- ZnCoP2O7 (P2_1/c, #14): r2SCAN+U largest spin moment within a sphere 2.64 μB, mean spin splitting in the top 1 eV of filled states 0.014 eV, mean spin splitting in the bottom 1 eV of empty states 0.003 eV